With r²SCAN + T-matrix and Boltzmann transport, we obtain for Al on Ga's site in beta-Ga2O3 (C2/m) (tetrahedral Ga site, neutral, 1e20 defects/cm³) (remark: this method missed its lab check; the longest shear waves are probably too slow) an avg. phonon-defect relaxation rate 1/τ_def (f = 1 THz) of 0.044 ns⁻¹.

With PBEsol (partly with r²SCAN force constants) + T-matrix and Boltzmann transport, we obtain for C-site vanadium in 4H-carborundum (No. 186) (4H, C k site, +3 charge state, off-center V, resembling a vacancy–interstitial pair, free-carrier scattering neglected, defect concentration 1×10²⁰ cm⁻³) (remark: the same calculation in r2SCAN missed its lab check on dopants that give free carriers; the defect's scattering is probably a little low; from a small supercell, whose images affect the defect strongly) an avg. phonon-defect relaxation rate 1/τ_def (f = 2 THz) of 1.1 ns⁻¹, an avg. phonon-defect relaxation rate 1/τ_def (f = 3 THz) of 13 ns⁻¹, an avg. phonon-defect relaxation rate 1/τ_def (f = 4 THz) of 230 ns⁻¹, an avg. phonon-defect relaxation rate 1/τ_def (f = 6 THz) of 180 ns⁻¹, an avg. phonon-defect relaxation rate 1/τ_def (f = 8 THz) of 220 ns⁻¹ and an avg. phonon-defect relaxation rate 1/τ_def (f = 12 THz) of 230 ns⁻¹.

With r²SCAN + T-matrix and Boltzmann transport, we obtain for Be on Al's site in α-Al2O3 (R-3c) (charge +3, Be relaxed off the site, no free-carrier scattering, 1e20 defects/cm³) (remark: this method missed its lab check on dopants that give free carriers; the defect's scattering is probably a little low) an avg. phonon-defect relaxation rate 1/τ_def (f = 2 THz) of 1.6 ns⁻¹, an avg. phonon-defect relaxation rate 1/τ_def (f = 3 THz) of 8.6 ns⁻¹, an avg. phonon-defect relaxation rate 1/τ_def (f = 4 THz) of 41 ns⁻¹, an avg. phonon-defect relaxation rate 1/τ_def (f = 6 THz) of 120 ns⁻¹, an avg. phonon-defect relaxation rate 1/τ_def (f = 8 THz) of 200 ns⁻¹ and an avg. phonon-defect relaxation rate 1/τ_def (f = 12 THz) of 230 ns⁻¹.

Calculations on Cl_{N} in aluminium nitride (AlN) (neutral, Cl relaxed off-center, defect concentration 1 × 10²⁰ cm⁻³) with PBEsol (partly with r²SCAN force constants) + T-matrix and Boltzmann transport (remark: the same calculation in r2SCAN missed its lab check; the change in the bonds probably reaches beyond the atoms calculated) yield an avg. phonon-defect relaxation rate 1/τ_def (f = 2 THz) of 15 ns⁻¹, an avg. phonon-defect relaxation rate 1/τ_def (f = 3 THz) of 470 ns⁻¹, an avg. phonon-defect relaxation rate 1/τ_def (f = 4 THz) of 150 ns⁻¹, an avg. phonon-defect relaxation rate 1/τ_def (f = 6 THz) of 190 ns⁻¹, an avg. phonon-defect relaxation rate 1/τ_def (f = 8 THz) of 170 ns⁻¹ and an avg. phonon-defect relaxation rate 1/τ_def (f = 12 THz) of 200 ns⁻¹.